crystal & symmetry & case & method & remark & maximum zone-center phonon frequency (no LO-TO splitting) [cm^-1] \\
\hline
Zn$_6$S$_2$Se$_3$Te & P3m1 & - & LDA & without LO-TO splitting & 333 \\
Pt-Ni-Al compound PtNiAl$_2$ & P4/mmm & shear strain of +3.38% between the [010] and [001] directions & CHGNet 0.3.0 (machine-learned potential) & without LO-TO splitting & 329 \\
orthorhombic platinum silicide & Pnma & under biaxial strain of +2% in the (001) plane & PBEsol & without LO-TO splitting & 398 \\
InGa3TeSe3 & P3m1 & - & PBE+D3(BJ) & without LO-TO splitting & 288 \\